Calculated properties

1. Y2HfH7 (No. 164), (01-12) surface: r2SCAN surface energy 1.04 J/m²
2. ZrB3 (No. 166): r2SCAN magnetic moment 0.00 μB per atom
3. In2WN2 (No. 164): r2SCAN magnetic moment 0.00 μB per atom
4. Mn9Fe (No. 12): r2SCAN density 6.49 g/cm³, energy above competing phases 18 meV/atom, cohesive energy 3.35 eV/atom, states at Fermi level 0.61 per eV per atom